First-principles data

1. Cs3Sc2As3 [No. 11]: hybrid DFT (HSE06) theoretical smallest valence-to-conduction band separation at the same k-point 1.15 eV, theoretical band gap with SOC 1.13 eV